Calculations on Sc3BiSbTe [C2/c, No. 15] with r2SCAN+SOC (remark: doubtful: it includes the strain energy of another functional's geometry) yield an energy of mixing from Sc3Sb2Te and Sc3Bi2Te in the Immm structure of -0.420 meV/atom.